Calculated properties

According to LDA, monoclinic Al3As5In2(010) surface (space group Cm) (8.3 Å film) has a theoretical Eg (direct) of 1.373 eV.
At the r2SCAN level, monoclinic Ga6P5Sb(010) surface (space group Cm) (5.9 Å film) (remark: doubtful: the gap is so narrow that the bands may be crossed or inverted) shows a theoretical Eg (direct) of 0.135 eV.
At the HISS level, the (001) surface of KInGe2O6 (space group C2/c) (10.9 Å film) shows a theoretical Eg (direct) of 4.053 eV.
According to HISS+SOC, the (11-20) surface of Cd4HgS4Se (space group R3m) (4.2 Å film) has a theoretical Eg (direct) of 3.114 eV.
At the HISS level, tetragonal AlNaSe2(100) surface (space group I4/mcm) (3.8 Å film) shows a theoretical Eg (direct) of 4.292 eV.
According to SCAN+rVV10, orthorhombic Br2Yb (space group Pnnm) (remark: 4f levels left out) has a theoretical Eg (direct) of 5.191 eV.
At the HISS+SOC level, tetragonal AlIn2PSb2(100) surface (space group I-4m2) (4.4 Å film) shows a theoretical Eg (direct) of 1.714 eV.
According to HSE06, the (110) surface of InGeI3 (space group Cmcm) (8.3 Å film) has a theoretical Eg (direct) of 2.684 eV.
According to PBEsol, orthorhombic MoN3Y(010) surface (space group Ama2) (14.4 Å film) has a theoretical Eg (direct) of 1.388 eV.
At the r2SCAN level, trigonal Ba2H2Se(10-11) surface (space group P-3m1) (17.3 Å film) shows a theoretical Eg (direct) of 2.542 eV.
At the optB86b-vdW level, monoclinic IrSeSn(100) surface (space group P2_1/c) (11.8 Å film) shows a theoretical Eg (direct) of 0.380 eV.
At the HISS level, trigonal AlBaHSn(11-20) surface (space group P3m1) (6.9 Å film) shows a theoretical Eg (direct) of 0.891 eV.